Calculated properties

DSH+SOC run on orthorhombic Ba2CdS3 in No. 62, strontium dopant on a barium site (10-fold site), 1/16 substitution finished: calculated largest energy gap near the Fermi level = 3.770 eV, calculated E_LUMO − E_HOMO = 3.770 eV